First-principles data

HSE06 predicts that tetragonal Sc5Cu4Al (space group No. 123) (uniaxial strain ∥ [100]: +1.5%) has a calculated band gap of 0.00 eV.
r2SCAN gives monoclinic Au4Ag2Sn3 (space group No. 12) a calculated band gap of 0.00 eV.
RS-DDH gives triclinic C13H12N2O2 (space group No. 2) ((001)-plane biaxial strain: +1.6%) a calculated band gap of 5.38 eV.
PBEsol+D3(BJ) gives monoclinic Be2Br3I (space group No. 8) a calculated band gap of 4.48 eV.